DFT results

double perovskite Y₂NiRuO₆, T/K = 300 / r²SCAN+U / cubic forces at classical thermal displacements percent of harmonic 16 / four phonon percent of heat carrying phonons scattering 5 / tunnelling percent of conductivity 8
ordered CuGaTe₁.₅S₀.₅ in C2, T/K = 300 / r²SCAN+rVV10 / cubic forces at classical thermal displacements percent of harmonic 21 / four phonon percent of heat carrying phonons scattering 14 / tunnelling percent of conductivity 1